| Formula | Symmetry | Method | Average DOS within approximately ±0.2 eV of the Fermi level [states/eV per atom] |
|---|---|---|---|
| magnesium iridium rhodium germanide Mg4IrRhGe2 | P-6m2, hexagonal | mTASK | 0.251 |
| Cu2P | P4/nmm | PBEsol | 0.316 |